At the r2SCAN-D4//ωB97X-D3(BJ) level, gas-phase ligand exchange between ZrF4 and Al(N(CH3)2)3 to form Zr(N(CH3)2)F3 and Al(N(CH3)2)2F (remark: not checked against measurements) shows a ΔH of reaction at 298 K of -3.1 kJ mol⁻¹. At the DFT (r2SCAN) level, RuAl (ruthenium monoaluminide) (Pm-3m, no. 221) (stretched along [210], otherwise unconstrained) (remark: this method missed its lab check; in r2SCAN an instability sets in before the peak) shows a theoretical tensile strength, taken at the first true-stress peak of 31.4 GPa and an ideal strength to Young's modulus ratio of 0.112. According to optB88-vdW//rev-vdW-DF2, the reaction CH3CCHC(CH2)O* → CH2CCHC(CH2)O* + H* on Ni/Si-terminated NiSi(010) (axes b < a < c) (remark: not checked against measurements) has a reaction energy with each species adsorbed separately of 0.06 eV. According to r2SCAN ΔSCF on HSE06 geometries, an O atom (bonded to 1 Ga at 1.83 Å and 2 Hf at 2.16 to 2.25 Å; 3.1 Å from the defect's centre; 0.8 Å into the amorphous HfO2 from the interface) at In on Hf's site (charge -1; 0.6 Å into the amorphous HfO2 from the interface) in a stack of amorphous HfO2 on amorphous InGaZn4O7 (remark: atoms' shifts narrowly missed their lab check; one small model of the interface) has an O 1s core-electron binding energy shift (ΔCEBE), zeroed at the interior average of the amorphous HfO2 film without the defect of 0.09 eV.